DFT results

formula & space group & theory & formation energy [eV/atom] \\
\hline
Sc3Hf2Si3 & P63/mcm & r2SCAN & -0.76 \\